We ran PET-OMAD-S (machine-learned potential) on HfRhPdSn (space group F-43m, no. 216) (remark: without LO-TO splitting) and found that its highest-frequency Γ mode without LO–TO splitting is 156 cm^-1.

We ran r2SCAN on the point defect B<sub>Si</sub> (site 1 of 2) in MgCdSi<sub>2</sub>P<sub>4</sub> (space group I-4, no. 82) (substitution level 1/8) and found that its a-axis lattice constant is 5.682 Å, its lattice constant c is 10.14 Å, its average distance from the dopant site to its 4 nearest neighbors is 2.016 Å and its volumetric strain based on volume per atom is -2.580 %.

We ran PBEsol on Ta<sub>2</sub>Al (space group I4<sub>1</sub>/amd, no. 141) and found that its density of states within about 0.4 eV of the Fermi energy is 0.535 states/eV per atom.

We ran PBEsol on Ag<sub>3</sub>AuSn<sub>2</sub>S<sub>4</sub>Te<sub>2</sub> (space group P1, no. 1) and found that its formation energy per atom is -0.1 eV atom⁻¹.

We ran HSE06 on Sr<sub>2</sub>CuGa(11-20) (space group R3m, no. 160) (6.5 Å thick film) and found that its electron work function is 2.8 eV.

We ran r2SCAN+rVV10 on MnNiF<sub>6</sub>(11-20) (space group R-3, no. 148) (4.9 Å thick film) and found that its largest single-site spin moment (m<sub>max</sub>) is 3.185 μB.

When Ca<sub>3</sub>MgO<sub>8</sub> (space group R-3, no. 148) is calculated with HSE06, the average volume per atom is 12 Å^3/atom.

When a neutral Mo vacancy (14-fold site) in Mo4Fe3 (space group Cmmm) (42-atom cell) is calculated with r2SCAN (remark: doubtful: the cells may be in different spin or electronic states, so their differences needn't come from the stated change), the density of states within about 0.4 eV of the Fermi energy is 0.925 states/eV per atom, the spin polarisation in the vicinity of the Fermi level is -5.09 %, the net spin magnetic moment per cell is 6.947 μB and the largest single-site spin moment (m<sub>max</sub>) is 2.702 μB.

We ran r2SCAN on a slab cut parallel to the (100) plane of HfTiV<sub>2</sub>O<sub>8</sub> (slab thickness of about 10 Å, surface indexed in the ordered cell) and found that its density of states within about 0.2 eV of the Fermi energy is 0.114 states/eV per atom, its spin polarisation in the vicinity of the Fermi level is 99.88 % and its largest single-site spin moment (m<sub>max</sub>) is 0.910 μB.

When ZnSe(001) (space group Pmmn, no. 59) (8.0 Å thick film) is calculated with LDA, the electron work function is 5.2 eV. When ZnSe (F-43m) is measured, the work function is 4.84 eV.

When chalcopyrite ZnGeN<sub>2</sub>(110) (6.4 Å thick film) is calculated with HSEsol, the ionization potential is 6.6 eV.

When ReI<sub>3</sub> (space group P2<sub>1</sub>/m, no. 11) is calculated with r2SCAN (remark: doubtful: it includes the strain energy of another functional's geometry), the formation energy per atom is -0.3 eV atom⁻¹. In the lab, ReI3 (phase not stated) shows a formation enthalpy of -10 kJ/mol, or -0.0259 eV/atom (single crystal, 298 K).

When RhAsP(010) (space group P2<sub>1</sub>/c, no. 14) (11.8 Å thick film) is calculated with r2SCAN, the ionization potential is 5.0 eV.

When the (11-20) surface of TiNbC (space group R3m) (6.2 Å film) is calculated with optPBE-vdW (remark: doubtful: it includes the strain energy of another functional's geometry), the surface energy per unit area is 3.1 J/m².

When the (110) surface of TaCu2Al (space group P4mm) (4.0 Å film) is calculated with r2SCAN+SOC, the electron work function is 4.4 eV.

We ran PET-OMat-S (machine-learned potential) on Na<sub>4</sub>NiPdCr<sub>2</sub>F<sub>14</sub> (space group C2/m, no. 12) and found that its average volume per atom is 13 Å^3/atom.

When the (11-20) surface of CsPbBiCl6 (space group P312) (14.6 Å film) is calculated with r2SCAN, the ionization potential is 7.1 eV.

We ran PBEsol on Al<sub>5</sub>P<sub>2</sub>Sb<sub>3</sub> (space group R3m, no. 160) and found that its formation energy per atom is -0.2 eV atom⁻¹.

When the neutral point defect Mg<sub>Ru</sub> in Mg<sub>2</sub>RuSn (space group P6<sub>3</sub>/mmc, no. 194) (32 atoms per supercell) is calculated with HSE03 (remark: doubtful: the average over energy may be far from the value at the Fermi level itself, and can even change the other way), the density of states within about 0.4 eV of the Fermi energy is 0.472 states/eV per atom.

When Mg<sub>2</sub>SiO<sub>4</sub>(001) (space group Fddd, no. 70) (5.4 Å thick film) is calculated with HSE06, the mean nearest-neighbour distance is 1.747 Å, the film thickness t from the outermost nuclear positions is 4.170 Å and the shortest interatomic distance d<sub>min</sub> is 1.623 Å.

We ran PBEsol on Co<sub>7</sub>Cu(100) (space group Imm2, no. 44) (4.9 Å thick film) and found that its density of states within about 0.2 eV of the Fermi energy is 1.157 states/eV per atom, its spin polarisation in the vicinity of the Fermi level is -73.61 % and its largest single-site spin moment (m<sub>max</sub>) is 1.906 μB.

We ran HSE06 on In<sub>5</sub>Ga<sub>3</sub>N<sub>8</sub> (space group Pm, no. 6) and found that its theoretical largest eigenvalue gap in the neighborhood of the Fermi level is 1.274 eV and its theoretical ε(lowest unoccupied) − ε(highest occupied) is 1.274 eV.

When the (10-10) surface of Ru2IrO6 (space group P-3m1) (11.9 Å film) is calculated with HSE06 (remark: doubtful), the EA is 6.0 eV.

When the point defect Cd<sub>Sn</sub> (4-fold site) in Ca<sub>2</sub>Pt<sub>4</sub>ZnSn<sub>3</sub> (space group C222, no. 21) (substitution level 1/9) is calculated with PBEsol, the density of states within about 0.4 eV of the Fermi energy is 0.469 states/eV per atom.

We ran PET-MAD-S 1.6 (machine-learned potential) on the neutral point defect V<sub>B</sub> in Ir<sub>3</sub>InB (space group Pm-3m, no. 221) (40-site supercell, all Δμ = 0 relative to the elemental phases) and found that its energy of formation is 0.5 eV.

When the neutral point defect v<sub>V</sub> in Ta<sub>3</sub>VN<sub>4</sub> (space group P-6m2, no. 187) (32 atoms per supercell) is calculated with MS-B86bl (remark: doubtful: the moment doesn't fit the electron count, so bands are partly filled on this k-mesh), the net spin magnetic moment per cell is 1.956 μB and the largest single-site spin moment (m<sub>max</sub>) is 0.700 μB.

We ran PBEsol+SOC on NpIr<sub>2</sub>Si<sub>2</sub>(100) (space group P4/nmm, no. 129) (4.1 Å thick film) (remark: not the ground state; doubtful: the run may have ended in a false, metastable or unconverged electronic or spin state) and found that its magnetic moment per atom is 0.6 μ_B/atom.

When a neutral Sr-on-Ba antisite (site 2 of 4) in Ba9SrCa2 (space group P4/mmm) (24-atom cell, from the pure elements) is calculated with PBEsol, the energy of formation is 0.0 eV.

When Sb substituting for Pb (next to 3 S and 3 Se) in Pb5S2Se2Te (space group Cm) (1 in 15) is calculated with vdW-DF2, the theoretical largest eigenvalue gap in the neighborhood of the Fermi level is 0.576 eV and the theoretical ε(lowest unoccupied) − ε(highest occupied) is 0.000 eV.

When the (110) surface of Mn2As2O7 (space group C2/m) (10.4 Å film) is calculated with HSE12 (remark: not the ground state), the theoretical band-gap energy is 3.9 eV.

We ran HSE06 on the point defect Cl<sub>Br</sub> (site 1 of 3) in MoBr<sub>4</sub> (space group C2/m, no. 12) (substitution level 1/24) and found that its theoretical largest eigenvalue gap in the neighborhood of the Fermi level is 0.640 eV, its theoretical ε(lowest unoccupied) − ε(highest occupied) is 0.640 eV, its net spin magnetic moment per cell is 6 μB and its largest single-site spin moment (m<sub>max</sub>) is 1.117 μB.

When the (010) surface of Sc3Mn2PdGe3 (space group Amm2) (22.5 Å film) is calculated with PBEsol (remark: not the ground state), the density of states within about 0.2 eV of the Fermi energy is 0.800 states/eV per atom, the spin polarisation in the vicinity of the Fermi level is -26.70 % and the largest single-site spin moment (m<sub>max</sub>) is 3.164 μB.